Calculated properties

CuIrMoW (space group Pmm2, #25) (ε_[010] = +1%, uniaxial) was studied in r2SCAN meta-GGA, where its largest Mo–ligand distance in the first coordination shell equals 2.828 Å and its mean transverse normal strain equals -0.267 %.
Within rVV10, C4H12Br6O4Ta2 (space group P-1, #2) (biaxially strained by -4.5% in the (001) plane) is found to have a theoretical electronic band gap of 2.34 eV.
Within r2SCANh, TiLiRbF6 (space group P312, #149) is found to have a volume per atom of 15.7 Å³/atom.
Within AM05, PtHgF6 (space group R-3, #148) is found to have a volume per atom of 14.8 Å³/atom.
Within r2SCAN meta-GGA, InSbS2 (space group R3m, #160) (biaxially strained by +1.5% in the (0001) plane) is found to have a theoretical lowest direct bandgap of 0.727 eV.
Ti2VSi2C5 (space group P3m1, #156) was studied in MACE-MPA-0 (machine-learned potential), where its volume per atom equals 11.7 Å³/atom.
Ca4Zn2N2AsP (space group Pm) was studied in HSE06 hybrid DFT, where its formation energy from the elements equals -0.93 eV atom⁻¹.
Rh8Ni (space group I4/mmm) was studied in SevenNet-l3i5 (machine-learned potential), where its volume per atom equals 13.9 Å³/atom.
Within r2SCAN meta-GGA, Rh2GeAs (space group Pmc2_1, #26) is found to have a formation energy from the elements of -0.60 eV atom⁻¹.
Within DFT-LDA, VTiHfTe6 (space group P3m1, #156) (biaxially strained by +1.6% in the (0001) plane) is found to have a theoretical electronic band gap of 0.00 eV.
MoTiS2Te2 (space group P3m1, #156) was studied in r2SCAN+D3(BJ) (remark: doubtful: the gap is so narrow that the bands may be crossed or inverted), where its theoretical lowest direct bandgap equals 0.682 eV.
CSe2 (space group P4_2/mnm, #136) was studied in optB88-vdW, where its volume per atom equals 30.1 Å³/atom.